a-InGaZnO₄ (low density, 4.75 g/cc), O atom (of a hydroxyl; neighbours Zn at 2.05 Å (which has 5 O), In at 2.21 Å (5 O), In at 2.37 Å (6 O); H at 0.981 Å; 0.98 Å from the defect) at interstitial H (charge +1; as a hydroxyl; nearest metals In at 2.6 Å, In at 2.6 Å, Zn at 2.8 Å, In at 2.8 Å and Zn at 3.0 Å) / r²SCAN (remark: such values missed their lab check; a learned potential made the glass) / C_Q(¹⁷O): -6.38 MHz / EFG asymmetry parameter η: 0.61